Calculated properties

When interstitial H in amorphous In-Ga-O with an In/Ga atomic ratio of 1/2 is calculated with r2SCAN + transition-state theory (remark: a learned potential made the glass; the activation energy is too high, to judge by measurements), the standard deviation across samples of the Arrhenius activation energy of defect diffusion, charge state +1, 100 to 400 °C is 0.17 eV.

When amorphous InGaZnO4 containing an H_i defect is calculated with HSE06 + transition-state theory with r2SCAN prefactors (remark: a learned potential made the glass; the activation energy is too high, to judge by measurements), the standard deviation across samples of the Arrhenius activation energy of defect diffusion, charge state +1, 100 to 400 °C is 0.16 eV.

We ran r2SCAN + transition-state theory on interstitial H in amorphous Ga-Zn-O with an Ga/Zn atomic ratio of 1/2 (remark: a learned potential made the glass; the activation energy is too high, to judge by measurements) and found that its standard deviation across samples of the Arrhenius activation energy of defect diffusion, charge state +1, 100 to 400 °C is 0.10 eV.

When an O vacancy in amorphous In-Ga-Zn oxide (In:Ga:Zn = 2:1:3) is calculated with r2SCAN + transition-state theory (remark: a learned potential made the glass; not checked against measurements), the standard deviation across samples of the Arrhenius activation energy of defect diffusion, charge state +2, 100 to 400 °C is 0.32 eV.

We ran r2SCAN + transition-state theory on interstitial H in amorphous In-Ga-O with an In/Ga atomic ratio of 2/1 (remark: a learned potential made the glass; the activation energy is too high, to judge by measurements) and found that its standard deviation across samples of the Arrhenius activation energy of defect diffusion, charge state +1, 100 to 400 °C is 0.09 eV.